First-principles data

We ran HSE06 on GeSe2 (I-42d) (-0.5% biaxial strain in the (110) plane) and found that its calculated lowest direct bandgap is 2.811 eV, its E_strain is 0.172 meV per atom and its direction-averaged in-plane stress σ_ip (positive for tension) is -0.186 GPa. As measured, unstrained GeSe2 (P21/c) has a band gap of 2.5 eV (crystalline). We ran GW (G0W0 from r2SCAN) on C11H17NO3 (P1) and found that its calculated lowest direct bandgap is 7.758 eV.